Computed values

We ran r2SCAN on PrPdGa (Pnma) and found that its Pr 5d orbital occupancy per atom is 2.2, its occupied Pr 5d band centre relative to EF is -2.36 eV, its Pd 4d orbital occupancy per atom is 9.2, its occupied Pd 4d band centre relative to EF is -3.44 eV, its Ga 4s orbital occupancy per atom is 1.2 and its occupied Ga 4s band centre relative to EF is -6.46 eV. We ran r2SCAN+U on RbIn2UBr6 (#146) and found that its electron effective mass is 2.20 m_e. We ran r2SCAN on ordered CuTe0.5Se0.5 (#160) and found that its CIE L* is 85, its CIE 1976 a* coordinate is 0.00, its b* is 60 and its chroma C* is 60. When ordered Ba0.5Sr0.5Hf0.5Zr0.5O3 (#4) is calculated with HSE06, the theoretical minimum direct band gap is 5.21 eV, the theoretical band gap including spin-orbit coupling is 5.18 eV and the theoretical Eg^dir (with SOC) is 5.19 eV.